{"formula": "BaSnP2", "sg": "I-42d", "xc": "r2SCAN+rVV10 shifted to the HSE06 gap", "long-wavelength refractive index": 3.03, "ε_inf": 9.21, "real refractive index (589 nm)": 3.60, "long-wavelength Δn": 0.388, "birefringence value (Δn) at λ = 589 nm": 0.507, "energy at which direct absorption first reaches 1 per micrometre [eV]": 1.90}
{"formula": "NdKP4O12", "sg": "C2/c", "xc": "r2SCAN shifted to the HSE06 gap", "long-wavelength refractive index": 1.60, "ε_inf": 2.56, "real refractive index (589 nm)": 1.61, "long-wavelength Δn": 0.028, "birefringence value (Δn) at λ = 589 nm": 0.029, "ν_d": 78, "experimental value": "NdKP4O12 (monoclinic, P21): refractive index = 1.6"}
{"formula": "MoCrO4", "sg": "C2/c", "xc": "r2SCAN+U shifted to the HSE06 gap", "long-wavelength refractive index": 2.45, "ε_inf": 6.02, "real refractive index (589 nm)": 2.84, "long-wavelength Δn": 0.367, "birefringence value (Δn) at λ = 589 nm": 0.433, "energy at which direct absorption first reaches 1 per micrometre [eV]": 2.22}
{"formula": "PbCaSr2Se4", "sg": "P2/m", "xc": "r2SCAN shifted to the HSE06 gap+SOC", "long-wavelength refractive index": 2.52, "ε_inf": 6.37, "real refractive index (589 nm)": 2.76, "long-wavelength Δn": 0.039, "birefringence value (Δn) at λ = 589 nm": 0.081, "energy at which direct absorption first reaches 1 per micrometre [eV]": 2.60}